DFT results

Task: estimate the DD-RSH-CAM result for the Cu self-interstitial in delafossite copper scandium oxide (space group R$\bar{3}$m, no. 166).
Answer: charge-state transition level (1+/0) referenced to the VBM 3.33 eV, charge-state transition level (1+/0) under the CBM 1.28 eV, charge-state transition level (0/1-) referenced to the VBM 4.02 eV and charge-state transition level (0/1-) under the CBM 0.58 eV

Task: estimate the r2SCAN+rVV10 with HSE06 band edges result for a missing Te atom in hexagonal gallium monotelluride (under the most favorable growth conditions for the defect).
Answer: defect formation energy at the valence band maximum (q = +2) 2.92 eV, defect formation energy at the valence band maximum (q = 0) 1.97 eV, defect formation energy at the valence band maximum (q = -1) 2.41 eV and defect formation energy at the valence band maximum (q = -2) 3.11 eV

Task: estimate the HSE06 result for interstitial Mg in MgBe2Te3 (space group Cc).
Answer: charge-state transition level (2+/1+) referenced to the VBM 1.98 eV and charge-state transition level (2+/1+) under the CBM 0.77 eV

Q: What does r2SCAN with HSE06 band edges give for Al on Si's site in HP2-SiS2 (space group P21/c) (site 4e at 0.37 0.13 0.0) (remark: further charges may be stable)?
A: The PL band width W(300 K) for electron capture by the 0 state is 0.39 eV.

Q: What does r²SCAN give for the (100) surface of Zr2Pd2Au (space group Cmcm) (ending in Pd over Zr)?
A: The surface energy γ is 1.85 J m-2.

Task: estimate the r²SCAN result for Fe₂Er₂Si₂C(2 0 1̄) surface (space group No. 12) (terminated by ErSi over Fe).
Answer: work function Φ 3.27 eV

Q: What does r2SCAN+rVV10 give for a random solid solution of AgInTeS (space group I$\bar{4}$2d, no. 122)?
A: The average Ag–Te nearest-neighbor distance is 2.79 Å, the average Ag–S nearest-neighbor distance is 2.55 Å, the average In–Te nearest-neighbor distance is 2.78 Å and the average In–S nearest-neighbor distance is 2.50 Å.

Task: estimate the r2SCAN+rVV10 result for the (101) surface of AgIn$_{5}$Te$_{8}$ (space group P$\bar{4}$2m, no. 111) (2 Te termination above 2 In).
Answer: energy of occupied surface states above the valence band maximum 0.12 eV and isotropic surface stress f (tensile positive) 0.2 N/m

Q: What does HSE06 give for substitutional Ge on the Al site in aluminium nitride (AlN)?
A: The metastable charge-state transition level (1+/0) referenced to the VBM is 5.24 eV, the metastable charge-state transition level (1+/0) under the CBM is 0.36 eV, the metastable charge-state transition level (0/1-) referenced to the VBM is 4.30 eV and the metastable charge-state transition level (0/1-) under the CBM is 1.30 eV.

Task: estimate the r2SCAN+U result for the (001) surface of iron(II) orthogermanate (Fe$_{2}$GeO$_{4}$) (space group I4$_{1}$/a, no. 88) (a half layer of Fe$_{2}$O$_{4}$ termination above Ge, Fe$_{2}$O$_{4}$ and Ge, from the bulk band edges).
Answer: EA 4.68 eV

Q: What does HSE06 give for substitutional La on the Ca site neighboring substitutional La on the Ca site in cubic calcium difluoride?
A: The binding energy of the complex ($\mathrm{La_{Ca}}^{•}$ + $\mathrm{La_{Ca}}^{•}$ → ($\mathrm{La_{Ca}}$–$\mathrm{La_{Ca}}$)$^{••}$, energy released on pairing) is -0.56 eV, the binding energy of the complex ($\mathrm{La_{Ca}}^{×}$ + $\mathrm{La_{Ca}}^{•}$ → ($\mathrm{La_{Ca}}$–$\mathrm{La_{Ca}}$)$^{•}$, energy released on pairing) is 0.40 eV and the binding energy of the complex ($\mathrm{La_{Ca}}^{×}$ + $\mathrm{La_{Ca}}^{×}$ → ($\mathrm{La_{Ca}}$–$\mathrm{La_{Ca}}$)$^{×}$, energy released on pairing) is 1.02 eV.

Q: What does r2SCAN+rVV10 give for ZrSnSe4 (space group P2/m)?
A: The layer thickness between outermost atomic planes is 3.16 Å, the relaxation strain of the exfoliated layer is -0.3 %, the d$_{interlayer}$ (bulk) is 6.17 Å and the minimum interatomic separation between neighbouring layers is 3.71 Å.

Q: What does r²SCAN give for the (111) surface of BRh$_{6}$Ti$_{2}$ (space group Fm$\bar{3}$m, no. 225) (TiRh$_{3}$ termination above B)?
A: The isotropic surface stress f (tensile positive) is 1.1 N/m.

Task: estimate the DD-RSH-CAM result for antisite Hg on the Se sublattice in HgMgSe$_{2}$ (space group P3m1, no. 156) (remark: further charges may be stable).
Answer: charge-state transition level (2+/0) referenced to the VBM 1.45 eV and charge-state transition level (2+/0) under the CBM 0.17 eV

Task: estimate the PBE0 result for Sr on Hf's site next to interstitial H in HfO2 (space group Pca21) (remark: the host may rearrange around Sr_Hf–H_i(+1)).
Answer: charge-state transition level (1+/1-) referenced to the VBM 1.43 eV

Q: What does r2SCAN+rVV10 give for Te$_{5}$Ti$_{3}$ (space group P$\bar{1}$, no. 2)?
A: The saturation magnetisation μ_0M_s is 0.061 T and the P(E$_{F}$) is 42 %.